Computed values

We ran PET-MAD-S 1.6 (machine-learned potential) on AgPtCuAl (space group #47) and found that its maximum zone-centre vibrational frequency of the computational cell is 268.2 cm-1.
When Ti3Mo3Ge2Si (space group P-62m) (-1% uniaxial strain along [0001]) is calculated with DFT-PBEsol, the calculated band gap is 0.0 eV.
We ran DFT-r2SCAN on YInSc2Al2N6 (space group #8) and found that its cell volume per atom is 11 Å³/atom.
We ran PET-OMat-S (machine-learned potential) on CoPd3 (space group I4/mmm) (remark: without LO-TO splitting) and found that its highest phonon wavenumber at q = 0 (without LO–TO splitting) is 211 cm-1.
When TaZrTi2N4 (space group #25) is calculated with DFT-HSE06, the calculated band gap is 0.0 eV.
We ran r²SCAN+D3(BJ)+SOC on Cu2InAlS3Se (space group #1) and found that its formation energy is -0.8 eV per atom.
When LiO8 (space group P-1) is calculated with r²SCAN+D3(BJ), the DOS within ~0.2 eV of EF is 0.296 states/eV per atom, the Voigt–Reuss–Hill shear modulus is 13.16 GPa, the Hill-averaged Young's modulus is 35.24 GPa and the Poisson's ratio from the Hill-averaged bulk and shear moduli is 0.339.
When SrSbO3 (space group #148) is calculated with BLYP, the hole effective mass mh* harmonically averaged over directions is 0.967 m_e.
When InSnSb (space group #216) is calculated with MS2, the cell volume per atom is 31 Å³/atom.
We ran DFT-HSE06 on C15 TiCr2 and found that its calculated band gap is 0.0 eV.
We ran r²SCAN+D3(BJ) on WPd2 (space group #71) (biaxial ε∥ = +3%, (001) plane) and found that its calculated band gap is 0.0 eV.
We ran DFT (LDA) on TlK4CuO2S (space group P4/mmm) and found that its formation energy is -1.0 eV per atom.
We ran DFT-r2SCAN on L21 MgNi2Sb and found that its DOS within ~0.2 eV of EF is 0.397 states/eV per atom and its average vF is 6.583 10⁵ m/s.
We ran DFT-PBEsol on Mg2Sc6Fe3Co (space group #107) and found that its formation energy is -0.2 eV per atom.
We ran vdW-DF3-opt1 on Ti2CuAl3 (space group #65) and found that its DOS within ~0.2 eV of EF is 0.541 states/eV per atom.
We ran DFT-r2SCAN on Zr2VTa (space group #166) (remark: not the ground state) and found that its cell volume per atom is 20 Å³/atom.
When CsAgLi2Sn2S4 (space group Cm) is calculated with DFT-HSE06, the calculated band gap is 2.2 eV.
When GaB3Sb2As2 (space group #8) is calculated with LC-ωPBE, the calculated minimum direct energy gap is 5.532 eV.
When SrCu2Sn2 (space group #12) (under uniaxial strain of +2% in the [001] direction) is calculated with DFT-r2SCAN, the calculated band gap is 0.0 eV.
We ran PET-OMAD-S (machine-learned potential) on Y2CuSn (space group P4/mmm) and found that its Voigt–Reuss–Hill shear modulus is 29.60 GPa, its Hill-averaged Young's modulus is 77.37 GPa, its C11 is 100.5 GPa, its C12 is 32.05 GPa, its C13 is 61.63 GPa and its C33 is 97.87 GPa.
We ran RS-DDH on Cs3TeH (space group #221) and found that its calculated band gap is 3.6 eV.
When Sc3Pt2Zn (space group #123) is calculated with DFT-HSE06, the B0 is 113 GPa.
When HfTe (space group #187) is calculated with GAM (remark: doubtful: it relaxed to a cell whose proportions differ from the given one's by over 8%), the lowest optical phonon frequency at Γ (imaginary shown as negative) is 168.2 cm-1.
We ran DFT-HSE06 on Cd2SiTe4 (space group #121) and found that its calculated minimum direct energy gap is 2.363 eV.
When Ag3AuTeSe (space group #146) (biaxial ε∥ = -1.6%, (0001) plane) is calculated with HLE16, the calculated minimum direct energy gap is 1.182 eV.
When Hf4C3O (space group #65) is calculated with HISS, the calculated band gap is 0.0 eV.
We ran r²SCAN+D4 on CdZn5S4Se2 (space group P3m1) and found that its cell volume per atom is 21 Å³/atom.
We ran DFT-PBEsol on Rb2P2SO5 (space group #44) (cell parameters taken from Cs2P2SO5) and found that its mean NN distance is 1.905 Å and its average Rb-site bond length (first coordination sphere) is 3.620 Å.
We ran DFT-PBEsol on Sc2GaAlN4 (space group P2/m) (-1% uniaxial strain along [100]) and found that its energy relative to the unstrained structure is 1.162 meV atom⁻¹ and its uniaxial stress (tension positive) is -3.518 GPa.
When CrCo2Al (space group Fm-3m) (+1% biaxial strain in the (001) plane) is calculated with DFT-r2SCAN (remark: without LO-TO splitting), the highest phonon wavenumber at q = 0 (without LO–TO splitting) is 362 cm-1.
When PbSnSSe (space group #10) (biaxial ε∥ = +1.6%, (010) plane) is calculated with HSEsol+SOC, the calculated band gap is 0.0 eV.
When BaSrSbF (space group #129) is calculated with PET-MAD-S 1.6 (machine-learned potential), the cell volume per atom is 32 Å³/atom.